First-principles data

Crystal  Symmetry  Theory  Remark  Highest optical phonon frequency at Γ [cm⁻¹]
Fe1 Pt1 Sn2 Ta2  I-42d  DFT-r2SCAN  without LO-TO splitting  288
cubic Li3Sb  -  DFT-r2SCAN  without LO-TO splitting  337
As1 F7 Zn1  Imma  DFT-r2SCAN  without LO-TO splitting  770
Na8 O18 Si7  R-3m  DFT-r2SCAN  has imaginary modes; without LO-TO splitting  1122
Rb2GeF6  P-3m1  DFT-r2SCAN  without LO-TO splitting  604
Al16 Ru7 Zr6  Fm-3m  DFT-r2SCAN  has imaginary modes; without LO-TO splitting  388
Bi1 S2  C2/m  r²SCAN+rVV10  without LO-TO splitting  494
K2TcI6  P21/c  r²SCAN+rVV10  without LO-TO splitting  189